Crystal & Space group & Functional & Result \\
\hline
SrNpN$_{3}$ & C2/m & DFT-HSE06 & computed direct band gap 1.19 eV; computed fundamental gap including spin–orbit effects 0.70 eV; computed smallest same-k valence-to-conduction gap with SOC 0.70 eV \\
BaTa$_{2}$N$_{4}$ & Cc & r²SCAN shifted to the HSE06 gap & refractive index in the long-wavelength limit 2.28; high-frequency relative permittivity 5.18; refractive index at 589 nm 2.38; long-wavelength Δn 0.102; Δn(589 nm) 0.110; Abbe number 16 \\
C$_{5}$H$_{9}$LuN$_{2}$O$_{8}$ & C222$_{1}$ & r²SCAN+rVV10 & mean atoms-in-molecules (AIM) charge on N -1.35 e; mean atoms-in-molecules (AIM) charge on H 0.28 e; mean atoms-in-molecules (AIM) charge on Lu 2.34 e; mean atoms-in-molecules (AIM) charge on C 1.64 e; mean atoms-in-molecules (AIM) charge on O -1.29 e \\
Nb$_{3}$SiC & Cmcm & DFT-r2SCAN & L* 78; a* (CIELAB colour) 0.00; b* (CIELAB color) 3; chroma in the CIE L*a*b* colour space 3 \\